DFT results

With SevenNet-l3i5 (machine-learned potential), we obtain for TaW2 intermetallic (Cmmm, No. 65) a volume of 17 Å³ per atom. Calculations on KBiSTe (P21/m, No. 11) with HSE06 yield a volume of 32 Å³ per atom.